Calculated properties

rVV10 predicts that the neutral boron interstitial in monoclinic Nb3WS8 (niobium tungsten sulfide) (No. 8) (36-atom cell, from the pure elements) has a defect formation energy of 0.3 eV. r2SCAN+rVV10 predicts that La2FeCoO6 (R-3) (remark: doubtful) has a hole mass (harmonic mean over directions) of 3.131 m_e. r2SCAN+D3(BJ) predicts that a phosphorus atom occupying a sulfur lattice site (site 1 of 3) in trigonal Pt3TeS3Se2 (No. 156) (1 in 12) has a lattice constant a of 3.695 Å, a lattice constant c of 15.21 Å, a mean distance from the doped site to its 3 nearest neighbours of 2.414 Å and a change in volume per atom of -0.477 %. GGA-PBEsol gives a (10-10)-oriented rhombohedral Sc-Pd-Ni compound Sc4PdNi3 surface (No. 166) (5.2 Å film) a density of states within about 0.2 eV of the Fermi level of 0.748 states/eV per atom. r²SCAN gives a neutral gold vacancy in trigonal Y3AuAl3Si2 (yttrium gold aluminum silicide) (No. 157) (54-atom cell, from the pure elements) a defect formation energy of 1.3 eV. HSE gives a palladium atom occupying a molybdenum lattice site (6-fold site) in tetragonal Mo3B2 (molybdenum boride) (No. 127) (1 in 18) a substitution energy of 1.7 eV. optPBE-vdW gives the (010) surface of orthorhombic GdRu2B2 (gadolinium ruthenium boride) (No. 70) (8.9 Å film) (remark: doubtful: it includes the strain energy of another functional's geometry) a surface energy of 2.0 J/m². HSE12s predicts that the neutral carbon interstitial in trigonal Ti6AuAs2 (titanium gold arsenide) (No. 157) (27-atom cell) has a density of states within about 0.4 eV of the Fermi level of 0.451 states/eV per atom. GGA-PBEsol gives a nitrogen atom occupying an oxygen lattice site in orthorhombic RaPdO2 (radium palladium oxide) (No. 63) (1 in 16) a substitution energy of 3.3 eV. HSE predicts that KSb4F13 (I-4) has a lattice constant a of 9.843 Å and a lattice constant c of 6.379 Å. Experiment gives it a = 9.636, c = 6.365 Å (X-ray diffraction). r²SCAN predicts that a gold atom occupying a tin lattice site in orthorhombic PbSn2HgTe4 (lead tin mercury telluride) (No. 47) (1 in 8) has a lattice constant a of 4.457 Å, a lattice constant b of 6.293 Å, a lattice constant c of 8.936 Å and a change in volume per atom of -1.628 %. PET-OMat-S (machine-learned potential) predicts that tetragonal BeCd2SeTe2 (No. 119) has an elastic constant C44 of 25.81 GPa, a Poisson's ratio (Hill average) of 0.306, a longitudinal speed of sound in a polycrystal of 3.624 km/s, a transverse speed of sound in a polycrystal of 1.915 km/s and an elastic Debye temperature of 206.7 K.